Computed values

compound & symmetry & functional & average volume per atom [Å^3/atom] \\
\hline
BaSr5As3 & Cmmm & r2SCAN & 43.1 \\
Hf2MoO5 & P-1 & r2SCAN & 12.3 \\
ZnAl$_{2}$SnO$_{6}$ & No. 8 & r2SCAN+rVV10 & 10.2 \\
V$_{3}$Cr$_{5}$Ag$_{2}$ & No. 129 & r2SCAN & 13.8 \\